{"formula": "amorphous 5:1:3 indium-gallium-zinc oxide", "case": "O atom (neighbours Ga at 1.85 Å (which has 4 O), Zn at 2.04 Å (4 O), In at 2.11 Å (5 O), Zn at 2.26 Å (4 O); 3.52 Å from the defect) at an O vacancy (charge +2; the missing O was bonded to 1 In, 1 Ga and 1 Zn; nearest metals Ga at 1.8 Å, Zn at 2.1 Å, In at 2.4 Å, Zn at 3.3 Å and In at 3.4 Å)", "xc": "HSE06 ΔSCF on r2SCAN geometries", "remark": "not checked against measurements; a learned potential made the glass; without the cell's charged background, about 0.2 eV higher per unit of positive charge", "O 1s core-level binding energy shift relative to the O average in the defect-free film [eV]": 0.46}
{"formula": "CdSe", "sg": "P63mc", "case": "interstitial He at the I2 stacking fault on (0001), charge 0", "xc": "HSE06 on r2SCAN geometries (VASP)", "remark": "not checked against measurements", "defect–fault interaction energy at the energetically preferred fault site, negative if attractive [eV]": 0.120}
{"formula": "reaction Al(N(CH3)2)3* → Al(N(CH3)2)2* + N(CH3)2* on Al-terminated θ-CuAl2(001) precovered with 2.2 hfac per nm²", "case": "1.83 nm² cell, hfac: hexafluoroacetylacetonate", "xc": "rev-vdW-DF2", "remark": "this method missed its lab check on clean surfaces' barriers; the layer has a lower arrangement that the search missed; the surface itself rearranges; the layer rearranges into a higher form than its reference, and a lower one may exist; the search may have missed a lower arrangement of the layer", "transition-state energy referenced to the vapour-phase reactant [eV]": 0.32}
{"formula": "zinc blende SiGe", "case": "cobalt-for-silicon substitution, an ordered alloy, charge -1, spin 1, about Cs symmetry, nucleus: Si with 4 Ge at 2.39 to 2.41 Å, 3.92 Å from the atom with the most spin, mean of 2 alike", "xc": "HSE06", "N↑ − N↓ in the atom's Voronoi cell [electrons]": 0.015, "s contribution to the site's PAW-sphere spin magnetisation [electrons]": 0.002, "atomic p spin population ρp (PAW sphere) [electrons]": 0.003, "Nd↑ − Nd↓ in the atom's PAW sphere [electrons]": 0.001}
{"formula": "AlNi3", "sg": "Pm-3m", "case": "S trapped at a vacancy of Al, S next to 12 Ni", "xc": "r2SCAN+rVV10 on rescaled r2SCAN geometries", "remark": "not checked against measurements; run without spin, though r2SCAN would give the crystal moments", "vacancy trapping energy of interstitial sulfur neglecting zero-point energy (positive when trapping is favorable) [eV]": 3.17, "Eb(S–vacancy) for interstitial S (positive = bound, incl. r²SCAN ZPE) [eV]": 3.23}
{"formula": "In2O3 in the amorphous phase", "case": "In atom (neighbours O at 2.13, 2.18, 2.22, 2.40 and 2.44 Å; H at 1.81 Å; nearest metal In at 3.05 Å; 1.81 Å from the defect) at interstitial H (charge -1; as H on metal; nearest metals In at 1.8 Å, In at 2.0 Å, In at 2.9 Å, In at 3.1 Å and In at 3.1 Å)", "xc": "r2SCAN ΔSCF", "remark": "not checked against measurements; a learned potential made the glass; usually not the lowest form at this charge; includes a lasting rearrangement of the glass; without the cell's charged background, about 0.2 eV higher per unit of positive charge", "In 3d core-level binding energy shift relative to the In average in the defect-free film [eV]": 0.17}
{"formula": "clean Al(111)", "case": "C atom (in C11H10Co2O5; bonded to 3 H and C; one of 3 alike) of the adsorbed product of the step CCTBA → CO* + C11H10Co2O5* (CCTBA dissociates at its Co-C bond), coverage 0.91 per nm²", "xc": "r2SCAN ΔSCF on r2SCAN+rVV10 geometries", "remark": "not checked against measurements; the product may have lower forms", "core-level C 1s binding-energy shift (relative to C bonded to 3 H and C in gaseous CCTBA, after adding the adsorbate-free surface's work function) [eV]": -1.76, "initial-state part of the C 1s shift (relative to C bonded to 3 H and C in gaseous CCTBA, after adding the adsorbate-free surface's work function) [eV]": -0.12, "final-state (screening) part of the C 1s shift (relative to C bonded to 3 H and C in gaseous CCTBA, after adding the adsorbate-free surface's work function) [eV]": -1.64}
{"formula": "GeS2 glass", "case": "reaction Ge-S + H2 → Ge-H + H-S of one molecule with one Ge-S bond, at one 2.26 Å bond picked as typical, with the attacked Ge bonded to 4 S, and the leaving S to 2 Ge at an angle of 82° to the bond", "xc": "rev-vdW-DF2 on r2SCAN+rVV10 geometries", "remark": "the same calculation in r2SCAN+rVV10 missed its lab check on reaction energies; a learned potential made the glass", "reaction energy relative to the gas-phase molecule and the pristine glass (negative = exothermic) [eV]": 0.39}
{"formula": "anatase-phase TiO2/SnO2 superlattice with (001) interfaces", "case": "2 and 1 cation planes in turn, stress-free, space group I41/amd", "xc": "r2SCAN+rVV10", "remark": "not checked against measurements", "effective CN of Sn atoms": 5.8, "max. Sn displacement from ideal site [Å]": 0.00, "max. O displacement from ideal site [Å]": 0.15}
{"formula": "amorphous In-Ga-Zn oxide (In:Ga:Zn = 1:2:1)", "case": "Zn atom (bonded to 4 O and 1 H; to 4 O without the defect; 1.90 Å from the defect) at an O vacancy holding two H (charge +2; as one H on metal and a hydroxyl; the missing O was bonded to 2 Ga and 1 Zn; nearest metals Ga at 1.7 Å, Zn at 2.1 Å, Ga at 2.9 Å, Ga at 3.1 Å and Zn at 3.3 Å)", "xc": "r²SCAN", "remark": "not checked against measurements; a learned potential made the glass; includes a lasting rearrangement of the glass; without the cell's charged background, about 0.2 eV higher per unit of positive charge; with the core hole its sign may differ", "initial-state zinc 1s core-electron binding energy minus its mean value in the film without defects [eV]": 0.72, "initial-state Zn 1s core-level binding energy shift relative to the same atom in the defect-free structure [eV]": 0.58}
{"formula": "HfO2", "sg": "Pca21", "case": "N on O's site next to Sc on Hf's site, charge +3, spin 1/2, on the O site with 3 Hf at a mean 2.10 Å, about C1 symmetry, nucleus: Hf with 7 O at 2.08 to 2.30 Å, 3.05 Å from the atom with the most spin", "xc": "HSE06", "remark": "the electron may be partly the host's own", "N↑ − N↓ in the atom's Voronoi cell [electrons]": 0.009, "s contribution to the site's PAW-sphere spin magnetisation [electrons]": 0.001, "atomic p spin population ρp (PAW sphere) [electrons]": 0.002, "Nd↑ − Nd↓ in the atom's PAW sphere [electrons]": 0.005}
{"formula": "GaSb(110) clean surface", "case": "reaction GaCl3(g) → GaCl2* + Cl* (dissociative adsorption; GaCl2 goes to the Sb atom and Cl to the Ga atom) at two bonded surface atoms (bare Ga and bare Sb), 1.58 nm² cell", "xc": "r2SCAN+rVV10", "TS distance between the Ga and Sb atoms that become bonded [Å]": 2.56, "TS distance between the Cl and Ga atoms that become bonded [Å]": 2.28, "TS bond length of the Ga–Cl bond that is cleaved [Å]": 3.03, "lower bound on the imaginary mode frequency at the first-order saddle point [cm^-1]": 67}